According to DFT (r2SCAN), Pca2₁ HfO<sub>2</sub> with 6.25% La on cation sites, compensated by vacancies on 1.56% of O sites ((001) layer strained biaxially by +2%, random alloy modelled by a single Hf<sub>30</sub>La<sub>2</sub>O<sub>63</sub> SQS, no domain walls, long axis as 1 and polarization direction as 3, fluorite taken as the nonpolar reference) (remark: not checked against measurements) has an e33 of -2.29 C/m2, an e31 of -4.07 C/m2, an e32 of -2.23 C/m2, an e15 of -0.94 C/m2 and an e24 of 0.21 C/m2. According to r2SCAN+rVV10, Si-doped Pca21 HfO<sub>2</sub>, 6.25% of cation sites, with (010)-layered dopants occupying adjacent cation planes in sequence (0 GPa, relaxed Hf<sub>30</sub>Si<sub>2</sub>O<sub>64</sub> supercell, single domain, 1-axis on the long axis, 3-axis on the polarization vector as defined from cubic fluorite) (remark: not checked against measurements; linear only in small strains) has an e33 of -1.98 C/m2, an e31 of -2.34 C/m2, an e32 of -2.41 C/m2, an e15 of -0.71 C/m2 and an e24 of 0.38 C/m2. According to DFT-PBEsol, polar orthorhombic (Pca21) HfO<sub>2</sub> (stress-free, single domain, axis 1 the long one and 3 along the polarization as counted from fluorite) (remark: not checked against measurements) has an e33 of -1.34 C/m2, an e31 of -1.53 C/m2, an e32 of -1.40 C/m2, an e15 of -0.23 C/m2 and an e24 of 0.68 C/m2. According to hybrid DFT (HSE06), wurtzite-structure AlN with 4.17% of its cation sites occupied by Sc (zero external stress, random alloy modelled by one Al<sub>46</sub>Sc<sub>2</sub>N<sub>48</sub> SQS, no domain walls) has an e33 of 1.63 C/m2, an e31 of -0.62 C/m2, an e15 of -0.32 C/m2 and an e<sub>31</sub>,f of -1.15 C/m2. According to r2SCAN+rVV10, wurtzite-type GaN with zinc substituted on 4.17% and tantalum on 2.08% of the cation sites (zero external stress, random alloy modelled by one Ga<sub>45</sub>Zn<sub>2</sub>TaN<sub>48</sub> SQS, no domain walls) (remark: not checked against measurements) has an e33 of 0.82 C/m2, an e31 of -0.43 C/m2, an e15 of -0.30 C/m2 and an e<sub>31</sub>,f of -0.65 C/m2. According to DFT-PBEsol, wurtzite AlN with Sr on 8.33% of the cation sites and Si on 8.33% of the cation sites (stress-free, one quasi-random Al40Sr4Si4N48 cell, single domain) (remark: not checked against measurements) has an e33 of 1.35 C/m2, an e31 of -0.47 C/m2, an e15 of -0.43 C/m2 and an e<sub>31</sub>,f of -0.93 C/m2. According to DFT (LDA), Pca2₁ HfO<sub>2</sub> with 6.25% Yb on cation sites, compensated by vacancies on 1.56% of O sites (cell and ions relaxed to zero stress, single Hf<sub>30</sub>Yb<sub>2</sub>O<sub>63</sub> SQS cell, single-domain state, 1 along the long axis, 3 along P measured from the fluorite phase) (remark: not checked against measurements) has an e33 of -1.36 C/m2, an e31 of -1.02 C/m2, an e32 of -1.28 C/m2, an e15 of -0.11 C/m2 and an e24 of 0.68 C/m2. According to r2SCAN+rVV10, wurtzite-structure Al<sub>0.67</sub>Sc<sub>0.33</sub>N with 8.33% of its cation sites occupied by B ((0001) monodomain film, in-plane biaxial strain +1%, a single quasi-random Al<sub>28</sub>Sc<sub>16</sub>B<sub>4</sub>N<sub>48</sub> configuration) (remark: not checked against measurements) has an e33 of 2.59 C/m2, an e31 of -0.75 C/m2, an e15 of -0.19 C/m2 and an e<sub>31</sub>,f of -2.53 C/m2. At the DFT (r2SCAN) level, polar orthorhombic (Pca21) HfO2 with uncompensated vacancies on 3.12% of the O sites ((001) film at 0% biaxial strain, Hf32O62 cell, single domain, axis 1 the long one and 3 along the polarization as counted from fluorite) (remark: not checked against measurements) shows an e33 of -1.49 C/m2, an e31 of -1.62 C/m2, an e32 of -1.41 C/m2, an e15 of -0.24 C/m2 and an e24 of 0.64 C/m2. At the DFT-PBEsol level, Pca2₁ Hf<sub>0.5</sub>Zr<sub>0.5</sub>O<sub>2</sub> with 6.25% Sb on cation sites, compensated by vacancies on 1.56% of O sites (cell and ions relaxed to zero stress, single Hf<sub>15</sub>Zr<sub>15</sub>Sb<sub>2</sub>O<sub>63</sub> SQS cell, single-domain state, 1 along the long axis, 3 along P measured from the fluorite phase) (remark: not checked against measurements) shows an e33 of -1.27 C/m2, an e31 of -1.51 C/m2, an e32 of -1.48 C/m2, an e15 of -0.28 C/m2 and an e24 of 0.68 C/m2. According to hybrid DFT (HSE06), wurtzite Al<sub>0.67</sub>Sc<sub>0.33</sub>N in which Mg replaces 18.8% of the cations and 6.25% of the N sites are left vacant for charge compensation (zero external stress, random alloy modelled by one Al<sub>23</sub>Sc<sub>16</sub>Mg<sub>9</sub>N<sub>45</sub> SQS, no domain walls) (remark: not checked against measurements) has an e33 of 3.29 C/m2, an e31 of -0.44 C/m2, an e15 of -0.16 C/m2 and an e<sub>31</sub>,f of -3.49 C/m2. According to r2SCAN+rVV10, wurtzite-structure Zn<sub>0.67</sub>Mg<sub>0.33</sub>O with 8.33% of its cation sites occupied by Sr (zero external stress, random alloy modelled by one Zn<sub>28</sub>Mg<sub>16</sub>Sr<sub>4</sub>O<sub>48</sub> SQS, no domain walls) (remark: not checked against measurements) has an e33 of 1.56 C/m2, an e31 of -0.60 C/m2, an e15 of -0.51 C/m2 and an e<sub>31</sub>,f of -1.53 C/m2.